Computed values

DFT (r2SCAN) run on Al₄La₂SiSn₃ (space group No. 38) (remark: doubtful: the cell and its end members may not have kept one structure) finished: mixing enthalpy with respect to I4/mmm LaAl₂Si₂ and I4/mmm LaAl₂Sn₂ = 9.880 meV/atom
HISS run on Ti5V7 (space group P-3m1) finished: average DOS within approximately ±0.4 eV of the Fermi level = 1.261 states/eV per atom